Simulation summary

Sn3SSeTe (No. 156), (11-20) surface plane, 8.5 Å thin film by r2SCAN → ionization potential 4.69 eV
Bi5SbTe3Se6, free-standing 2D crystal by r²SCAN+D4 → energy of mixing from Bi5SbTe9 and Bi5SbSe9 as such sheets 22.73 meV/atom
Ni3Fe3Se8 (No. 2), Co-for-Ni substitution (Co_Ni) (7-fold site), 1 out of 6 by LDA → density of states within about 0.4 eV of the Fermi level 0.840 states/eV per atom, spin polarisation near the Fermi level -11.31 %, largest spin moment on one atom 0.754 μB
AlNbTiC (No. 164), neutral vacancy on the Ti sublattice (V_Ti), calculated in a cell of 32 atoms by PBE → density of states within about 0.4 eV of the Fermi level 0.523 states/eV per atom
MgS2 (No. 166), (11-20) surface plane, 4.0 Å thin film by r²SCAN+D4 → electron affinity 3.82 eV
RbNiCl3 (P63/mmc), neutral Rb vacancy, 30-atom cell, from the pure elements by MACE-MPA-0+D3(BJ) (machine-learned potential) → formation energy 4.11 eV
SnPbS2 (No. 38), (010) surface plane, 4.1 Å thin film by HSE06@PBE → electron affinity 3.40 eV
ordered Mg0.6Zn0.4O (No. 166), neutral Zn-on-Mg antisite (Zn_Mg) (site 1 of 2), calculated in a cell of 40 atoms by PBEsol → mean outward shift of the defect site's first shell of neighbours 0.025 Å, largest shift of a host atom 0.027 Å
AlIn4PAs4 (No. 160) by PBE → lattice constant a 4.278 Å, lattice constant c 52.44 Å, density 4.898 g/cm³, mean distance to the nearest neighbour 2.588 Å, shortest distance between two atoms 2.477 Å
ordered PbS0.8Te0.2 (No. 87), (110) surface plane, 6.7 Å thin film by PBE → ionization potential 4.16 eV
Al2GaSb3 (No. 156), neutral Ga-on-Al antisite (Ga_Al) (site 2 of 2), 24-atom supercell, referenced to the pure elements by PET-OMAD-S (machine-learned potential) → formation energy 0.00 eV
RbCs5Cl6 (No. 164), neutral vacancy on the Cl sublattice (V_Cl) (site 1 of 3), 36-atom supercell, referenced to the pure elements by MACE-MPA-0 (machine-learned potential) → formation energy 4.07 eV
alpha-BiB3O6, neutral vacancy on the O sublattice (V_O) (site 1 of 3), 30-atom supercell, referenced to the pure elements by PBE → formation energy 5.87 eV
PtZrGe2 (No. 31), (100) surface plane, 4.1 Å thin film by PBEsol → surface energy 1.30 J/m²
Na2Te (No. 62) by PBEsol (remark: doubtful: it includes the strain energy of another functional's geometry) → formation energy -0.88 eV per atom [experimental value: Na2Te (Fm-3m): formation enthalpy -1.207 eV/atom (298 K)]
BiPbAg2Li4 (No. 160), In-for-Li substitution (In_Li) (next to 4 Ag and 4 Li), 1 out of 16 by r²SCAN+SOC → density of states within about 0.4 eV of the Fermi level 0.174 states/eV per atom
ordered TaAs0.5P0.5 (No. 44), Hf-for-Ta substitution (Hf_Ta) (next to 2 As and 4 P), 25% Hf doping by r2SCAN (remark: doubtful) → density of states within about 0.4 eV of the Fermi level 0.378 states/eV per atom
ordered Mg0.75Zn0.25O (No. 156), In-for-Zn substitution (In_Zn), 1 out of 4 by r2SCAN → lattice constant a 3.265 Å, lattice constant c 10.54 Å, mean distance from the doped site to its 4 nearest neighbours 2.118 Å, change in volume per atom 2.848 %
Zr2Si2SO7 (No. 8) by SCAN → mean electron effective mass 1.85 electron masses
ordered GaSe0.5S0.5 (No. 187), neutral vacancy on the Ga sublattice (V_Ga) (next to 1 Ga and 3 S), 32-atom supercell, referenced to the pure elements by PET-OMat-S (machine-learned potential) (remark: doubtful: it includes the strain energy of another functional's geometry) → formation energy 2.80 eV
ZrHfGe2O8 (No. 82) by WC (remark: doubtful: it includes the strain energy of another functional's geometry) → formation energy -2.66 eV per atom
Ni (No. 225), (001) surface plane, 5.3 Å thin film by PBE → mean distance to the nearest neighbour 2.451 Å, distance between the film's outermost nuclei 3.414 Å, shortest distance between two atoms 2.451 Å
Al2O3 (No. 160), (11-20) surface plane, 6.0 Å thin film by r2SCAN → surface energy 1.31 J/m² [experimental value: Al2O3 (phase not stated): mean surface energy 0.905 J/m² (face)]
Ga5P4As (Cm), Ge substituting for Ga (site 2 of 5), 1 in 15 by rSCAN (remark: doubtful: it includes the strain energy of another functional's geometry) → substitution energy 1.99 eV
BiSbTe3, free-standing 2D crystal by PBEsol → lattice constant a 4.279 Å, lattice constant b 7.426 Å, height between the outermost atoms 7.433 Å
ordered Si0.5Ge0.5 (No. 44), Sb-for-Ge substitution (Sb_Ge), +1.2% (110) epitaxial strain, dopant fraction 1/16 by GFN1-xTB (tight binding) → computed gap between filled and empty levels 0.000 eV
Hf2Al4C5 (No. 166) by PW91 → density of states within about 0.4 eV of the Fermi level 0.148 states/eV per atom
hexagonal TaSi2, (0001) surface plane, 11.0 Å thin film by PBE → density of states within about 0.2 eV of the Fermi level 0.743 states/eV per atom
NbSSe (No. 164), free-standing 2D crystal, 2-layer slab by PBEsol → density of states within about 0.2 eV of the Fermi level 0.860 states/eV per atom
ordered Hf0.5Zr0.5Se2 (No. 164), Br-for-Se substitution (Br_Se) (site 1 of 4), 1 out of 24 by rev-vdW-DF2 (remark: doubtful: the moment doesn't fit the electron count, so bands are partly filled on this k-mesh) → net spin moment of the cell 0.547 μB, largest spin moment on one atom 0.094 μB
2H-AuAlO2 (P63/mmc), (11-20) surface, 5.9 Å film by PBE → surface energy 0.95 J/m²
cubic AlSb, (110) surface plane, 6.5 Å thin film by PET-OMat-S (machine-learned potential) → surface energy 0.55 J/m²